AuPd4Sc in Cmmm, (100) face, 4.0-Å-thick slab
functional: PBEsol+DMFT
maximum dynamically screened moment of a d shell in the paramagnetic state: 0.009 Bohr magnetons
maximum instantaneous local moment of a d shell: 0.609 Bohr magnetons
mass enhancement m*/m: 1.008

PdScP in P-62m
functional: PBEsol+DMFT
maximum dynamically screened moment of a d shell in the paramagnetic state: 0.014 Bohr magnetons
maximum instantaneous local moment of a d shell: 0.744 Bohr magnetons
mass enhancement m*/m: 1.005

RuSr2H6 in Fm-3m, (111) face, 13.0-Å-thick slab
functional: PBEsol+DMFT
maximum dynamically screened moment of a d shell in the paramagnetic state: 0.000 Bohr magnetons
maximum instantaneous local moment of a d shell: 1.187 Bohr magnetons

Al3Nb2Hf4C3 in C2/c, zinc at the aluminum position (site 2 of 2), sublattice concentration 1/6
functional: PBEsol+DMFT
maximum dynamically screened moment of a d shell in the paramagnetic state: 0.091 Bohr magnetons
maximum instantaneous local moment of a d shell: 1.692 Bohr magnetons

TlV2Nb3 in Cmmm
functional: PBEsol+DMFT
maximum dynamically screened moment of a d shell in the paramagnetic state: 0.312 Bohr magnetons
maximum instantaneous local moment of a d shell: 1.838 Bohr magnetons
mass enhancement m*/m: 1.247

spinel VMg2O4
functional: PBEsol+DMFT
maximum dynamically screened moment of a d shell in the paramagnetic state: 0.968 Bohr magnetons
maximum instantaneous local moment of a d shell: 1.523 Bohr magnetons

VTi3Te6 in R-3, zirconium at the titanium position (6-fold site), sublattice concentration 1/12
functional: PBEsol+DMFT
maximum dynamically screened moment of a d shell in the paramagnetic state: 2.365 Bohr magnetons
maximum instantaneous local moment of a d shell: 2.760 Bohr magnetons

NiDySb2 in P4/nmm
functional: PBEsol+DMFT
maximum dynamically screened moment of a d shell in the paramagnetic state: 0.076 Bohr magnetons
maximum instantaneous local moment of a d shell: 0.954 Bohr magnetons
mass enhancement m*/m: 1.172